Simulation summary

hexagonal CsBrF2 (P63/mmc), constrained to the CsIF2 lattice by PET-MAD-S 1.6 (machine-learned potential) => bulk modulus K 12 GPa
monoclinic TiTa2NbS8 (titanium tantalum niobium sulfide) (P2/m) by rVV10 => bulk modulus K 47 GPa